r²SCAN gives La₅Ni₆Al₁₁ (Cmmm, no. 65) a states at the Fermi level per eV per atom of its element (La 5d) of 0.47, a states at the Fermi level per eV per atom of its element (La 4f) of 0.052, a states at the Fermi level per eV per atom of its element (Ni 3d) of 0.27 and a states at the Fermi level per eV per atom of its element (Al 3p) of 0.24.